Crystal	Space group	Method	Result	experimental value
Ge1 Ru1 S1	No. 31	DFT (r2SCAN)	wavenumber of the most intense Raman band 393 cm-1; % of total integrated Raman intensity in the dominant peak 26; scattering efficiency of the strongest Raman-active phonon 14000 ×10⁻⁹ per cm per sr; Raman efficiency summed over all modes 55000 ×10⁻⁹ per cm per sr; ⟨ε∞⟩ 18.31	-
Cs2 Se3 Zr1	No. 63	r²SCAN with spin–orbit coupling	undoped thermopower at 900 K with ∇T along a -611 uV/K; intrinsic Seebeck coefficient along the b axis at 900 K 605 uV/K; intrinsic c-axis thermopower at 900 K 27 uV/K	-
MgZn7O8	Cm	DFT (r2SCAN)	isotropic average of the static dielectric tensor 8.3; mean polar phonon frequency 72 meV; mean phonon energy 41 meV	-
Ge2 Ta1	No. 180	DFT (r2SCAN)	intrinsic resistivity at 300 K 44.0 μΩ·cm	resistivity 35 μΩ cm (CrSi2 type, 298 K)